First-principles data

(001)-oriented silicon strained −3.0% in plane, with its 2×1 surface capped by hydrogen, neutral Pb atom on Si's site, in-plane supercell area of 2.22 nm²; r2SCAN+rVV10; mean length of the Pb atom's bonds to the host (in the sixth atomic layer) 2.55 Å; mean length of the Pb atom's bonds to the host (in the ninth atomic layer) 2.54 Å